Calculated properties

Crystal  Space group  System  Functional  Remark  Result  experiment
Ba2CuS3  P-6  at 1.5 GPa  PBE  -  change in volume -4.655 %  -
Re2MoO9  P4/mmm  -  WC  doubtful  density of states within about 0.4 eV of the Fermi level 0.173 states/eV per atom  -
Ga3PAs2  P3m1  -  PBE+D3(BJ)  -  elastic constant C33 150.9 GPa; elastic constant C44 39.07 GPa; Poisson's ratio (Hill average) 0.253; Vickers hardness (empirical estimate) 6.679 GPa; longitudinal speed of sound in a polycrystal 5.254 km/s; transverse speed of sound in a polycrystal 3.023 km/s  -
Fe5Co6Pt2Ni  P4mm  -1.5% uniaxial strain along [110]  PBEsol  -  volume 11.4 Å³/atom  -
Gd2Fe15Cu2  R-3m  -  PBE+U  -  volume 13.3 Å³/atom  -
WTiSi2  Pmc2_1  +2% uniaxial strain along [001]  PBEsol  -  lattice constant a 3.877 Å; lattice constant b 4.807 Å; lattice constant c 6.112 Å; density 8.393 g/cm³; mean distance to the nearest neighbour 2.473 Å; shortest distance from W to its first shell of neighbours 2.502 Å  -
HInO2  Pmn21  -3.6% biaxial strain in the (001) plane, other dimensions held  PBEsol  -  electron effective mass 0.25 m_e  -
HfTiO2S2  Cmmm  at 16 GPa  PBE+U  -  volume 14.4 Å³/atom  -
cubic BaTiO3  Pm-3m  -3% uniaxial strain along [111]  PBEsol  -  energy relative to the unstrained cell 11.45 meV/atom; uniaxial stress, positive in tension -9.840 GPa  -
TaNbAsP  Imm2  -  PET-MAD-S 1.6 (machine-learned potential)  -  volume 16.7 Å³/atom  -
In3Ag5O4  C2/m  at 6 GPa  PBEsol  -  density of states within about 0.4 eV of the Fermi level 0.305 states/eV per atom  -
MnFePt6  Fm-3m  on the lattice of MnFeNi6  PBEsol  -  density of states within about 0.2 eV of the Fermi level 0.982 states/eV per atom; spin polarisation near the Fermi level -6.25 %; largest spin moment on one atom 3.139 μB  -
2H-tungsten diselenide  -  +3% biaxial strain in the (0001) plane  PBE+D3(BJ)  -  lowest optical phonon at the zone centre (negative if imaginary) 24.39 cm⁻¹  -
AgCu2Al  F-43m  -  PBE  -  density of states within about 0.2 eV of the Fermi level 0.276 states/eV per atom; mean Fermi velocity 12.14 10⁵ m/s  -
Mn2HfTiO6  R3  -  HSE06  -  magnetic moment 0.00 μB/atom  -
SrTiO3  Pm-3m  on the lattice of SrFeO3  PBEsol  -  theoretical band gap 1.94 eV  unstrained SrTiO3 (cubic perovskite, Pm-3m): band gap = 3.2 eV